| Formula | Space group | Theory | Remark | Lead of parallel spins over the best other order [meV per magnetic atom] |
|---|---|---|---|---|
| La9O9(O3)(O2)4 | Cm | r2SCAN meta-GGA | the magnetic order is undecided | -1 |
| Mn3Ir3Pd2 | P4mm | r2SCAN meta-GGA | - | -247 |
| Ca2Cu6Pt7AuO24 | P-1 | r2SCAN+U | the magnetic order is undecided | 0.0 |
| magnesium zirconium vanadium oxide (Mg2ZrV2O6) | Pnma | r2SCAN+U | - | -188 |